Relaxed structures from a DFT study of the step O-H* + HfCp(NMe2)3 → O-Hf(NMe2)3* + CpH on α-cristobalite SiO2(101) with 4.9 single silanols per nm²

They can include metastable forms, forms that only their symmetry keeps from distorting, and reference structures, such as a clean host or a free molecule. Many lattices were held, and may come from another functional. Learned potentials proposed many of the starting structures, and made any amorphous part.

A slab (6 C, 33 H, 1 Hf, 3 N, 64 O and 32 Si atoms), relaxed in r2SCAN+rVV10 with the first 40 atoms held:
139
Lattice="12.8567 0 0 -2.0524 12.6918 0 0 0 23" pbc="T T F"
H 7.08 2.814 4.75
H 3.353 5.987 4.75
H -0.375 9.16 4.75
H 8.755 12.333 4.75
H 1.73 0.184 5.224
H 10.859 3.357 5.224
H 7.132 6.53 5.224
H 3.405 9.703 5.224
O 5.86 1.102 6.082
Si 6.589 2.542 6.105
O 2.133 4.275 6.082
Si 2.862 5.715 6.105
O 11.262 7.448 6.082
Si -0.866 8.888 6.105
O 7.535 10.621 6.082
Si 8.264 12.061 6.105
O 9.267 0.518 6.523
O 5.539 3.691 6.523
O 1.812 6.864 6.523
O 10.941 10.037 6.523
Si 2.254 0.295 6.593
O 0 2.816 6.648
Si 11.383 3.467 6.593
O 9.129 5.989 6.648
Si 7.656 6.64 6.593
O 5.402 9.162 6.648
Si 3.929 9.813 6.593
O 1.675 12.335 6.648
O 2.383 1.84 7.04
O 11.512 5.013 7.04
O 7.785 8.186 7.04
O 4.058 11.358 7.04
Si 5.232 0.017 7.095
Si 1.505 3.19 7.095
Si 10.634 6.363 7.095
Si 6.907 9.536 7.095
O 7.806 2.577 7.164
O 4.078 5.75 7.164
O 0.351 8.923 7.164
O 9.481 12.096 7.164
Si 9.107 1.72 7.604
O 10.408 2.677 7.617
Si 5.379 4.892 7.603
O 6.681 5.849 7.615
Si 1.651 8.063 7.602
O 2.953 9.021 7.616
Si 10.78 11.237 7.604
O -0.775 12.194 7.616
O 5.23 0.688 8.562
O 1.525 3.828 8.575
O 10.66 7.003 8.575
O 6.911 10.188 8.575
O 8.934 1.142 9.107
O 5.196 4.319 9.103
O 1.466 7.456 9.087
O 10.575 10.66 9.099
Si 4.546 0.445 10.002
O 0.07 2.17 10.004
Si 0.857 3.588 10.019
O 9.2 5.342 9.99
Si 9.988 6.758 10.015
O 5.48 8.51 9.988
Si 6.262 9.927 10.024
O 1.726 11.713 9.951
O -0.164 4.802 10.341
O 8.969 7.966 10.345
O 3.548 1.653 10.381
O 5.228 11.113 10.408
Si 9.409 1.359 10.643
Si 5.666 4.533 10.639
Si 1.939 7.698 10.619
Si 11.08 10.858 10.628
O -0.308 10.238 10.838
O 10.875 0.751 10.923
O 7.137 3.918 10.897
O 3.41 7.086 10.891
O 2.067 9.269 10.939
O 9.513 2.924 11.021
O 5.797 6.101 11.011
O -1.662 12.425 11.008
O 5.747 0.472 11.095
Si 12.432 1.119 11.144
Si 8.682 4.304 11.131
O 11.143 6.78 11.148
Si 4.955 7.472 11.126
O 7.433 9.959 11.139
Si 1.24 10.653 11.094
O 2.005 3.622 11.153
Si 3.331 2.772 11.55
Si -0.383 5.923 11.491
Si 8.752 9.089 11.494
Si 4.998 12.301 11.473
O 8.343 0.57 11.582
O 4.614 3.767 11.592
O 0.884 6.927 11.579
O 10.03 10.076 11.588
O 1.545 11.301 12.515
O -0.171 1.784 12.611
O 8.913 4.989 12.595
O 5.184 8.163 12.588
H 0.747 1.767 12.926
H 9.825 4.954 12.921
O -0.724 5.204 12.914
H 6.1 8.152 12.903
O 8.394 8.366 12.912
O 3.003 2.118 12.98
O 4.602 11.675 12.951
H -0.309 4.351 13.089
H 8.753 7.483 13.058
H 6.387 1.542 13.215
H 4.9 10.779 13.165
H 3.721 1.672 13.556
H -0.424 12.342 13.805
C 6.042 1.832 14.205
H 5.797 2.903 14.151
Hf 2.429 11.707 14.244
N 4.868 1.061 14.622
H 2.014 8.871 14.73
H 3.653 8.2 14.759
C -0.52 12.028 14.848
H 6.879 1.722 14.909
H -1.288 11.24 14.889
C 2.982 8.923 15.243
N 3.519 10.272 15.186
H 1.152 0.194 15.428
H 5.554 9.718 15.417
N 0.752 11.552 15.363
H 4.082 2.727 15.674
C 4.334 1.67 15.847
H 5.178 11.414 15.787
C 4.796 10.39 15.854
H 3.434 1.149 16.175
H 2.82 8.597 16.282
H 5.069 1.641 16.665
C 0.627 11.079 16.725
H -0.113 10.266 16.801
H 4.722 10.13 16.922
H 1.586 10.705 17.09
H 0.293 11.881 17.403

A slab (6 C, 33 H, 1 Hf, 3 N, 64 O and 32 Si atoms), relaxed in rev-vdW-DF2 with the first 40 atoms held:
139
Lattice="12.8567 0 0 -2.0524 12.6918 0 0 0 23" pbc="T T F"
H 7.08 2.814 4.75
H 3.353 5.987 4.75
H -0.375 9.16 4.75
H 8.755 12.333 4.75
H 1.73 0.184 5.224
H 10.859 3.357 5.224
H 7.132 6.53 5.224
H 3.405 9.703 5.224
O 5.86 1.102 6.082
Si 6.589 2.542 6.105
O 2.133 4.275 6.082
Si 2.862 5.715 6.105
O 11.262 7.448 6.082
Si -0.866 8.888 6.105
O 7.535 10.621 6.082
Si 8.264 12.061 6.105
O 9.267 0.518 6.523
O 5.539 3.691 6.523
O 1.812 6.864 6.523
O 10.941 10.037 6.523
Si 2.254 0.295 6.593
O 0 2.816 6.648
Si 11.383 3.467 6.593
O 9.129 5.989 6.648
Si 7.656 6.64 6.593
O 5.402 9.162 6.648
Si 3.929 9.813 6.593
O 1.675 12.335 6.648
O 2.383 1.84 7.04
O 11.512 5.013 7.04
O 7.785 8.186 7.04
O 4.058 11.358 7.04
Si 5.232 0.017 7.095
Si 1.505 3.19 7.095
Si 10.634 6.363 7.095
Si 6.907 9.536 7.095
O 7.806 2.577 7.164
O 4.078 5.75 7.164
O 0.351 8.923 7.164
O 9.481 12.096 7.164
Si 9.109 1.715 7.626
O 10.417 2.679 7.648
Si 5.38 4.887 7.626
O 6.69 5.85 7.647
Si 1.652 8.058 7.625
O 2.962 9.022 7.647
Si 10.78 11.233 7.626
O -0.765 12.193 7.648
O 5.229 0.692 8.577
O 1.53 3.842 8.584
O 10.663 7.015 8.585
O 6.917 10.198 8.586
O 8.926 1.128 9.138
O 5.183 4.301 9.133
O 1.455 7.443 9.121
O 10.552 10.649 9.129
Si 4.539 0.446 10.028
O 0.083 2.145 10.014
Si 0.852 3.588 10.033
O 9.2 5.325 10.005
Si 9.979 6.761 10.03
O 5.478 8.494 10.004
Si 6.251 9.93 10.039
O 1.735 11.691 9.983
O -0.202 4.793 10.349
O 3.516 1.65 10.404
O 8.934 7.966 10.356
O 5.193 11.116 10.408
Si 9.424 1.337 10.683
Si 5.676 4.508 10.678
Si 1.947 7.67 10.664
Si 11.085 10.831 10.665
O -0.301 10.173 10.848
O 7.15 3.862 10.927
O 3.422 7.03 10.927
O 10.894 0.702 10.956
O 2.107 9.247 11.007
O 5.741 0.501 11.14
O 9.56 2.91 11.073
O 5.842 6.084 11.057
Si 1.243 10.627 11.138
O -1.616 12.402 11.065
Si 12.456 1.101 11.183
O 1.997 3.653 11.186
Si 8.697 4.287 11.169
O 11.132 6.805 11.184
Si 4.97 7.453 11.166
O 7.419 9.987 11.177
Si -0.405 5.908 11.527
Si 8.729 9.082 11.531
Si 4.986 12.294 11.51
O 8.351 0.553 11.64
Si 3.312 2.768 11.595
O 0.886 6.898 11.639
O 10.03 10.056 11.649
O 4.62 3.751 11.655
O 8.918 4.995 12.64
O 5.198 8.161 12.635
O 1.505 11.292 12.574
O -0.152 1.796 12.652
O -0.779 5.164 12.948
H 6.129 8.151 12.944
O 8.339 8.337 12.947
H 0.781 1.786 12.966
O 2.955 2.105 13.028
H 9.842 4.96 12.967
O 4.579 11.641 12.989
H -0.39 4.282 13.097
H 8.687 7.434 13.078
H 4.87 10.726 13.178
H 6.344 1.526 13.311
H 3.679 1.661 13.632
H -0.506 12.281 13.865
C 6.003 1.802 14.316
H 5.795 2.891 14.293
Hf 2.376 11.687 14.32
N 4.797 1.058 14.707
H 3.703 8.188 14.837
H 2.031 8.808 14.757
H -1.347 11.133 14.941
C -0.598 11.952 14.912
H 6.841 1.641 15.025
C 2.987 8.891 15.306
N 3.479 10.263 15.276
N 0.689 11.511 15.434
H 1.039 0.106 15.502
H 5.536 9.784 15.578
H 4.067 2.729 15.811
C 4.27 1.648 15.95
H 5.079 11.475 15.937
C 4.73 10.429 15.992
H 3.336 1.154 16.249
H 2.801 8.549 16.346
H 4.995 1.557 16.785
C 0.572 11.024 16.797
H -0.153 10.185 16.865
H 4.627 10.164 17.065
H 1.546 10.672 17.168
H 0.21 11.819 17.484

A slab (6 C, 33 H, 1 Hf, 3 N, 64 O and 32 Si atoms), relaxed in PBEsol with the first 40 atoms held:
139
Lattice="12.8567 0 0 -2.0524 12.6918 0 0 0 23" pbc="T T F"
H 7.08 2.814 4.75
H 3.353 5.987 4.75
H -0.375 9.16 4.75
H 8.755 12.333 4.75
H 1.73 0.184 5.224
H 10.859 3.357 5.224
H 7.132 6.53 5.224
H 3.405 9.703 5.224
O 5.86 1.102 6.082
Si 6.589 2.542 6.105
O 2.133 4.275 6.082
Si 2.862 5.715 6.105
O 11.262 7.448 6.082
Si -0.866 8.888 6.105
O 7.535 10.621 6.082
Si 8.264 12.061 6.105
O 9.267 0.518 6.523
O 5.539 3.691 6.523
O 1.812 6.864 6.523
O 10.941 10.037 6.523
Si 2.254 0.295 6.593
O 0 2.816 6.648
Si 11.383 3.467 6.593
O 9.129 5.989 6.648
Si 7.656 6.64 6.593
O 5.402 9.162 6.648
Si 3.929 9.813 6.593
O 1.675 12.335 6.648
O 2.383 1.84 7.04
O 11.512 5.013 7.04
O 7.785 8.186 7.04
O 4.058 11.358 7.04
Si 5.232 0.017 7.095
Si 1.505 3.19 7.095
Si 10.634 6.363 7.095
Si 6.907 9.536 7.095
O 7.806 2.577 7.164
O 4.078 5.75 7.164
O 0.351 8.923 7.164
O 9.481 12.096 7.164
Si 9.112 1.719 7.621
O 10.416 2.68 7.636
Si 5.381 4.89 7.619
O 6.687 5.852 7.634
Si 1.654 8.06 7.62
O 2.959 9.024 7.635
Si 10.782 11.235 7.621
O -0.766 12.193 7.636
O 5.217 0.668 8.582
O 1.529 3.838 8.578
O 10.672 7.011 8.579
O 6.895 10.186 8.589
O 8.951 1.163 9.147
O 5.203 4.31 9.127
O 1.475 7.461 9.122
O 10.568 10.673 9.132
Si 4.535 0.461 10.039
O 0.083 2.156 10.014
Si 0.853 3.594 10.026
O 9.169 5.352 9.981
Si 9.975 6.767 10.014
O 5.425 8.537 10.029
Si 6.238 9.944 10.049
O 1.713 11.721 10.051
O -0.201 4.798 10.325
O 8.947 7.986 10.317
O 3.531 1.683 10.389
O 5.22 11.154 10.438
Si 9.416 1.397 10.695
Si 5.655 4.543 10.677
Si 1.922 7.693 10.675
Si 11.057 10.861 10.679
O -0.331 10.227 10.908
O 10.882 0.791 11.02
O 7.13 3.93 10.978
O 5.799 6.12 11.028
O 3.393 7.081 10.991
O 2.049 9.266 11.022
O 5.744 0.53 11.135
O 9.523 2.967 11.086
O -1.673 12.425 11.09
Si 12.454 1.149 11.208
O 1.996 3.672 11.171
Si 8.679 4.349 11.175
O 11.118 6.795 11.17
Si 4.946 7.489 11.19
O 7.412 9.973 11.175
Si 1.216 10.653 11.191
Si -0.419 5.9 11.505
Si 8.724 9.071 11.511
Si 4.99 12.34 11.519
O 8.343 0.609 11.642
Si 3.306 2.786 11.585
O 4.6 3.784 11.645
O 0.856 6.902 11.625
O 10.003 10.065 11.641
O 8.952 5.092 12.618
O 1.504 11.273 12.641
O -0.086 1.861 12.652
O 5.238 8.155 12.661
H 0.87 1.872 12.905
O -0.803 5.14 12.91
H 9.895 5.06 12.898
H 6.192 8.164 12.902
O 8.34 8.283 12.901
O 2.938 2.114 13.003
H -0.449 4.234 13.019
H 8.64 7.352 12.962
O 4.567 11.734 13.008
H 6.269 1.581 13.316
H 4.896 10.854 13.28
H 3.664 1.657 13.653
H -0.469 12.319 14.041
H 5.657 2.963 14.242
C 5.888 1.88 14.303
Hf 2.401 11.721 14.348
N 4.691 1.125 14.675
H 2.219 8.848 14.792
H 3.921 8.317 14.879
H 6.704 1.758 15.044
H -1.266 11.139 15.119
C -0.514 11.955 15.082
C 3.169 8.987 15.343
N 3.584 10.376 15.308
N 0.784 11.496 15.535
H 1.151 0.093 15.715
H 5.647 10.015 15.697
H 3.913 2.778 15.761
C 4.151 1.703 15.909
H 5.086 11.685 16.008
C 4.789 10.621 16.064
H 3.233 1.18 16.216
H 2.995 8.642 16.386
H 4.881 1.642 16.742
C 0.717 10.972 16.878
H -0.026 10.149 16.956
H 4.659 10.366 17.139
H 1.7 10.585 17.194
H 0.406 11.754 17.607
